First-principles data

PBEsol on r2SCAN+rVV10 geometries gives a tetragonal PbTiO3(001) thin film (space group P4mm) with copper (001) top and bottom electrodes shorted together (17 cation planes thick, ending in PbO, fcc Cu strained to fit the film, abrupt single-domain model) (remark: not checked against measurements; the electrode is strained by up to 8.7%; a band edge is near the Fermi level in r2SCAN+rVV10, so carriers may spill into the film) a through-thickness electric field in the film (positive along P, negative against it) of -3.1 MV/cm.
PBEsol on r2SCAN+rVV10 geometries predicts that a shorted MIM capacitor with a wurtzite Al0.67Sc0.33N(0001) dielectric and Al(111) electrodes (8 cation planes thick, ordered alloy with zigzag chains of the rarer cation, fcc Al strained to fit the film, abrupt single-domain model, with 1/3 F added for each outermost cation at its top interface, polarized toward the top interface) (remark: not checked against measurements; an electrode reconstructed) has a through-thickness electric field in the film (positive along P, negative against it) of -0.5 MV/cm.